Ge (germanium) (Fd-3m, no. 227), struck Ge lattice atom, 4-fold coordinated by Ge, 144 atoms in the cell, 0 K, knock-on direction ≈3° from [-1-1-1] and 69° from an outward bond vector, Ge atom 4.2 Å ahead and 2.1 Å off that line, one run with recoil energy 9.95 eV by r2SCAN molecular dynamics => potential energy over the perfect crystal's (at 59.17 fs) 6.10 eV, potential energy over the perfect crystal's (at 91.11 fs) 7.50 eV, potential energy over the perfect crystal's (at 134.47 fs) 8.29 eV, potential energy over the perfect crystal's (at 201.97 fs) 8.03 eV, potential energy over the perfect crystal's (at 299.47 fs) 7.75 eV, potential energy over the perfect crystal's (at 449.47 fs) 7.92 eV
SiO2 (silicon(IV) oxide), struck O lattice atom, alpha-quartz phase, 2 bonds to silicon, simulation cell of 180 atoms at 0 K, initial velocity roughly 3° from straight away from a bond partner, 43° from head-on to a bonded neighbour and 109° from c, Si atom 1.2 Å forward along the launch line and 1.1 Å off it, one run with recoil energy 18.8 eV by r2SCAN molecular dynamics => potential energy over the perfect crystal's (at 2.99 fs) 4.08 eV, potential energy over the perfect crystal's (at 3.74 fs) 5.63 eV, potential energy over the perfect crystal's (at 6.16 fs) 7.26 eV, potential energy over the perfect crystal's (at 9.03 fs) 6.93 eV, potential energy over the perfect crystal's (at 12.18 fs) 8.76 eV, potential energy over the perfect crystal's (at 19.38 fs) 11.20 eV
HfO2 (hafnium(IV) oxide), struck O lattice atom, baddeleyite-type monoclinic phase with a < b < c and β = 99°, 192-atom cell, T = 0 K, one run, primary knock-on atom bonded to 4 Hf, launched with 24.8 eV at ~3° off [010] and 48° from head-on with a bonded neighbour, aimed to miss the O atom 2.7 Å ahead by 0.4 Å by PBEsol on r2SCAN geometries (remark: not checked against measurements; may be off, as a trajectory didn't conserve energy well) => potential energy over the perfect crystal's (at the trajectory's highest frame) 17.32 eV
SiC (F-43m), recoiling C atom, bonded to 4 Si, 184-atom cell at 0 K, kicked about 3° off [110], 33° from pointing at a bonded neighbour, on a line that passes 0.2 Å from the C atom 3.1 Å ahead, one trajectory after a recoil of 24.8 eV by r2SCAN molecular dynamics => potential energy over the perfect crystal's (at 269.81 fs) 14.84 eV
Si (Fd-3m), recoiling Si atom, bonded to 4 Si, 144-atom cell at 0 K, kicked along [-1 0.03 0.54], 40° from pointing at a bonded neighbour, on a line that passes 1.1 Å from the Si atom 3.7 Å ahead, one trajectory after a recoil of 24.8 eV by r2SCAN molecular dynamics => potential energy over the perfect crystal's (at 36.75 fs) 12.07 eV, potential energy over the perfect crystal's (at 55.16 fs) 14.18 eV, potential energy over the perfect crystal's (at 83.64 fs) 20.06 eV
ordered Si0.5Ge0.5 (F-43m, no. 216), struck Si lattice atom, PKA coordinated by 4 Ge, 144-atom supercell, 0 K, recoil about 3° off [110] and 38° from the direction to a bonded neighbor, impact parameter 0.2 Å with the Si atom 3.9 Å ahead, single trajectory, PKA energy 20.6 eV by HSE06 on r2SCAN geometries (remark: not checked against measurements) => potential energy over the perfect crystal's (at the trajectory's highest frame) 16.67 eV
AlN (P63mc), recoiling N atom, wurtzite structure, bonded to 4 Al, 192-atom cell at 0 K, kicked about 3° off the line of one of its bonds, away from that neighbour, 68° from pointing at a bonded neighbour, 106° from the c axis, on a line that passes 1.4 Å from the N atom 4.1 Å ahead, one trajectory after a recoil of 22.6 eV by r²SCAN (remark: not checked against measurements) => potential energy over the perfect crystal's (at the trajectory's highest frame) 17.67 eV
C (carbon) (Fd-3m, no. 227), struck C lattice atom, struck atom bonded to 4 C, 35.7 eV transferred, single event, 184 atoms per cell, 0 K, initial momentum along [-1 0.19 0], 47° off the direction to a bonded atom, C lying 3.5 Å downrange at a lateral offset of 0.7 Å by RPBE on r2SCAN geometries (remark: not checked against measurements) => potential energy over the perfect crystal's (at the trajectory's highest frame) 27.87 eV
Al2O3, recoiling O atom, corundum structure, bonded to 4 Al, 190-atom cell at 0 K, kicked about 3° off [0001], 49° from pointing at a bonded neighbour, on a line that passes 0.3 Å from the O atom 4.3 Å ahead, one trajectory after a recoil of 35.7 eV by r²SCAN (remark: not checked against measurements) => potential energy over the perfect crystal's (at the trajectory's highest frame) 25.90 eV
Si2N2O (disilicon dinitride oxide), struck O lattice atom, sinoite structure, c < b < a, PKA bonded to 2 Si, 200-atom supercell, 0 K, recoil along [0.31 -1 -0.4], 80° from the direction to a bonded neighbor, impact parameter 0.8 Å with the N atom 4.1 Å ahead, single trajectory, PKA energy 13.1 eV by PBEsol on r2SCAN geometries (remark: not checked against measurements) => potential energy over the perfect crystal's (at the trajectory's highest frame) 10.08 eV
Si3N4 (trisilicon tetranitride), struck N lattice atom, β-Si3N4 structure, PKA off the threefold axes with 3 Si neighbors, 182-atom supercell, 0 K, recoil direction [0.21 -0.78 0.57 1], 27° from the direction to a bonded neighbor, impact parameter 0.8 Å with the Si atom 1.5 Å ahead, single trajectory, PKA energy 24.8 eV by r2SCAN molecular dynamics => potential energy over the perfect crystal's (at 2.49 fs) 4.88 eV, potential energy over the perfect crystal's (at 3.91 fs) 11.14 eV, potential energy over the perfect crystal's (at 5.73 fs) 12.30 eV, potential energy over the perfect crystal's (at 7.79 fs) 7.87 eV, potential energy over the perfect crystal's (at 11.76 fs) 9.61 eV, potential energy over the perfect crystal's (at 17.49 fs) 12.73 eV
MgO (magnesium monoxide) (Fm-3m, no. 225), struck O lattice atom, 6-fold coordinated by Mg, 184 atoms in the cell, 0 K, knock-on direction ≈3° from [100] and 3° from an outward bond vector, Mg atom 2.1 Å ahead and 0.1 Å off that line, one run with recoil energy 106 eV by HSE06 on r2SCAN geometries (remark: not checked against measurements) => potential energy over the perfect crystal's (at the trajectory's highest frame) 65.83 eV
WS2, recoiling S atom, 2H polytype, bonded to 3 W, 150-atom cell at 0 K, at r2SCAN+rVV10's lattice, kicked about 3° off the line of one of its bonds, towards that neighbour, 3° from pointing at a bonded neighbour, 47° from the c axis, on a line that passes 0.1 Å from the W atom 2.4 Å ahead, one trajectory after a recoil of 17.2 eV by r²SCAN (remark: not checked against measurements) => potential energy over the perfect crystal's (at the trajectory's highest frame) 15.06 eV
GaAs (gallium monoarsenide) (F-43m, no. 216), struck As lattice atom, struck atom bonded to 4 Ga, 22.6 eV transferred, single event, 144 atoms per cell, 0 K, initial momentum along [-0.2 -1 -0.57], 29° off the direction to a bonded atom, Ga lying 2.1 Å downrange at a lateral offset of 1.2 Å by r²SCAN (remark: not checked against measurements) => potential energy over the perfect crystal's (at the trajectory's highest frame) 18.44 eV
MoS2 (moly disulfide), struck Mo lattice atom, 2H polytype, bonded to 6 S, 150-atom cell at 0 K, at r2SCAN+rVV10's lattice, kicked about 3° off the line of one of its bonds, towards that neighbour, 3° from pointing at a bonded neighbour, 130° from the c axis, on a line that passes 0.1 Å from the S atom 2.4 Å ahead, one trajectory after a recoil of 17.2 eV by PBEsol on r2SCAN geometries (remark: not checked against measurements) => potential energy over the perfect crystal's (at the trajectory's highest frame) 14.01 eV